compound  symmetry  system  functional  result
C15 uranium dialuminide  -  +1.6% uniaxial deformation along [001]  PET-OMat-S (machine-learned potential)  energy difference ΔE with respect to the unstrained lattice 2.781 meV atom⁻¹; applied uniaxial stress (σ > 0 for tension) 2.860 GPa
ordered Ta<sub>0.5</sub>Nb<sub>0.5</sub>Ru<sub>2</sub>  No. 164  -  PET-OMat-S (machine-learned potential)  enthalpy of formation -0.10 eV per atom
YHBrI  No. 164  -  r2SCAN+D3(BJ)  enthalpy of formation -1.75 eV per atom
Mn<sub>5</sub>Al  No. 65  -  GGA-PBEsol  lattice constant a 3.880 Å; cell length b 8.802 Å; cell parameter along the c axis 3.885 Å; density 7.551 g/cm³; ⟨d<sub>NN</sub>⟩ 2.380 Å